Computed values

DFT-r2SCAN run on Rb2P3 (#69) finished: conduction-band density of states effective mass = 0.769 m₀, smallest principal value of the conduction-band effective mass tensor = 0.34 m₀, effective electron mass mn* in the direction of largest mass = 1.48 m₀, splitting between the lowest and next conduction bands at the conduction band minimum = 0.49 eV, DOS effective mass md* for holes = 0.942 m₀, lowest hole effective mass in any crystal direction = 0.553 m₀
DFT-r2SCAN run on cubic perovskite strontium metasilicate finished: conduction-band density of states effective mass = 0.34 m₀, smallest principal value of the conduction-band effective mass tensor = 0.34 m₀, effective electron mass mn* in the direction of largest mass = 0.34 m₀, splitting between the lowest and next conduction bands at the conduction band minimum = 2.65 eV, DOS effective mass md* for holes = 4.28 m₀, lowest hole effective mass in any crystal direction = 1.58 m₀
DFT-r2SCAN run on Li3MnCuAs2 (#62) finished: conduction-band density of states effective mass = 0.94 m₀, smallest principal value of the conduction-band effective mass tensor = 0.68 m₀, effective electron mass mn* in the direction of largest mass = 1.57 m₀, splitting between the lowest and next conduction bands at the conduction band minimum = 0.17 eV, DOS effective mass md* for holes = 0.90 m₀, lowest hole effective mass in any crystal direction = 0.14 m₀
r2SCAN+rVV10 run on K2MnAsCl (#129) finished: conduction-band density of states effective mass = 0.35 m₀, smallest principal value of the conduction-band effective mass tensor = 0.37 m₀, effective electron mass mn* in the direction of largest mass = 0.38 m₀, splitting between the lowest and next conduction bands at the conduction band minimum = 0.60 eV, DOS effective mass md* for holes = 2.57 m₀, lowest hole effective mass in any crystal direction = 0.53 m₀
r2SCAN+rVV10 run on NaSnAs (P63mc) finished: conduction-band density of states effective mass = 0.90 m₀, smallest principal value of the conduction-band effective mass tensor = 0.25 m₀, effective electron mass mn* in the direction of largest mass = 0.36 m₀, splitting between the lowest and next conduction bands at the conduction band minimum = 1.11 eV, DOS effective mass md* for holes = 3.31 m₀, lowest hole effective mass in any crystal direction = 0.17 m₀
r2SCAN+rVV10 run on RbCrSnS4 (Pm) finished: conduction-band density of states effective mass = 0.99 m₀, smallest principal value of the conduction-band effective mass tensor = 0.41 m₀, effective electron mass mn* in the direction of largest mass = 5.41 m₀, splitting between the lowest and next conduction bands at the conduction band minimum = 1.16 eV, DOS effective mass md* for holes = 3.47 m₀, lowest hole effective mass in any crystal direction = 0.46 m₀
r2SCAN+rVV10 run on AgZn2InTe4 (Pmn21) finished: conduction-band density of states effective mass = 0.10 m₀, smallest principal value of the conduction-band effective mass tensor = 0.10 m₀, effective electron mass mn* in the direction of largest mass = 0.12 m₀, splitting between the lowest and next conduction bands at the conduction band minimum = 0.44 eV, DOS effective mass md* for holes = 0.84 m₀, lowest hole effective mass in any crystal direction = 0.44 m₀
r2SCAN+rVV10 run on antimony selenoiodide (SbSeI) (#156) finished: conduction-band density of states effective mass = 1.97 m₀, smallest principal value of the conduction-band effective mass tensor = 0.88 m₀, effective electron mass mn* in the direction of largest mass = 1.32 m₀, splitting between the lowest and next conduction bands at the conduction band minimum = 0.57 eV, DOS effective mass md* for holes = 3.79 m₀, lowest hole effective mass in any crystal direction = 0.58 m₀
r2SCAN+rVV10 run on Ca2InS2Br3 (#12) finished: conduction-band density of states effective mass = 0.69 m₀, smallest principal value of the conduction-band effective mass tensor = 0.21 m₀, effective electron mass mn* in the direction of largest mass = 9.43 m₀, splitting between the lowest and next conduction bands at the conduction band minimum = 0.65 eV, DOS effective mass md* for holes = 1.76 m₀, lowest hole effective mass in any crystal direction = 0.55 m₀
r2SCAN+rVV10 run on HfSn2SeS5 (#156) finished: conduction-band density of states effective mass = 1.72 m₀, smallest principal value of the conduction-band effective mass tensor = 0.38 m₀, effective electron mass mn* in the direction of largest mass = 4.23 m₀, splitting between the lowest and next conduction bands at the conduction band minimum = 0.22 eV, DOS effective mass md* for holes = 1.22 m₀, lowest hole effective mass in any crystal direction = 0.29 m₀
DFT-r2SCAN run on Ca2FeN2 (C2/m) finished: conduction-band density of states effective mass = 2.69 m₀, smallest principal value of the conduction-band effective mass tensor = 0.45 m₀, effective electron mass mn* in the direction of largest mass = 5.39 m₀, splitting between the lowest and next conduction bands at the conduction band minimum = 0.20 eV, DOS effective mass md* for holes = 3.06 m₀, lowest hole effective mass in any crystal direction = 1.00 m₀
r2SCAN+rVV10 run on NbSe2S2 (P-1) finished: conduction-band density of states effective mass = 0.81 m₀, smallest principal value of the conduction-band effective mass tensor = 0.28 m₀, effective electron mass mn* in the direction of largest mass = 2.07 m₀, splitting between the lowest and next conduction bands at the conduction band minimum = 0.73 eV, DOS effective mass md* for holes = 1.64 m₀, lowest hole effective mass in any crystal direction = 0.45 m₀
r2SCAN+rVV10 run on In3I2Cl (#12) finished: conduction-band density of states effective mass = 0.30 m₀, smallest principal value of the conduction-band effective mass tensor = 0.17 m₀, effective electron mass mn* in the direction of largest mass = 0.59 m₀, splitting between the lowest and next conduction bands at the conduction band minimum = 0.34 eV, DOS effective mass md* for holes = 0.44 m₀, lowest hole effective mass in any crystal direction = 0.19 m₀
r2SCAN+D4 run on YSI (#59) finished: conduction-band density of states effective mass = 3.53 m₀, minimum CB to CB+1 separation ΔE_min around the CBM = 0.03 eV, smallest principal value of the conduction-band effective mass tensor = 1.06 m₀, effective electron mass mn* in the direction of largest mass = 3.64 m₀, splitting between the lowest and next conduction bands at the conduction band minimum = 0.14 eV, DOS effective mass md* for holes = 2.07 m₀
DFT-r2SCAN run on InAlO3 (#148) finished: conduction-band density of states effective mass = 0.31 m₀, smallest principal value of the conduction-band effective mass tensor = 0.28 m₀, effective electron mass mn* in the direction of largest mass = 0.33 m₀, splitting between the lowest and next conduction bands at the conduction band minimum = 3.24 eV, DOS effective mass md* for holes = 10.19 m₀, lowest hole effective mass in any crystal direction = 1.98 m₀
r2SCAN+rVV10 run on Lu2CCl2 (#166) finished: conduction-band density of states effective mass = 2.79 m₀, smallest principal value of the conduction-band effective mass tensor = 0.34 m₀, splitting between the lowest and next conduction bands at the conduction band minimum = 3.52 eV, DOS effective mass md* for holes = 4.84 m₀, lowest hole effective mass in any crystal direction = 1.62 m₀, highest hole effective mass in any crystal direction = 40.82 m₀